amorphous InGaZnO4 (cooled at 3 K/ps), Zn atom (bonded to 4 O; 3.51 Å from the defect) at interstitial H (charge +1; as a hydroxyl; nearest metals Zn at 2.4 Å, Zn at 2.5 Å, In at 2.6 Å, In at 2.8 Å and Ga at 3.3 Å)
functional: DFT (r2SCAN)
remark: such values missed their lab check; a learned potential made the glass
zinc-67 quadrupolar coupling C_Q: -18.0 MHz
EFG asymmetry parameter η: 0.45